{"formula": "rearranged form of fluorinated β-Ga2O3(010), with terminal F and bridging F", "case": "recoil ejection of O from the surface, PKA: O, 3 O-Ga bonds to the surface, depth 1.75 Å below the highest atom, recoil energy 12.45 eV at polar angle 50° from the outward normal, random unblocked azimuth, 1.37 nm² cell, 0 K, single MD trajectory", "xc": "r²SCAN molecular dynamics", "perpendicular kinetic energy E_⊥ of O at 6.87 fs [eV]": 4.39, "perpendicular kinetic energy E_⊥ of O at 14.79 fs [eV]": 2.48, "perpendicular kinetic energy E_⊥ of O at 25.26 fs [eV]": 1.91, "perpendicular kinetic energy E_⊥ of O at 36.03 fs [eV]": 1.43, "perpendicular kinetic energy E_⊥ of O at 48.69 fs [eV]": 0.98, "perpendicular kinetic energy E_⊥ of O at 66.17 fs [eV]": 0.68}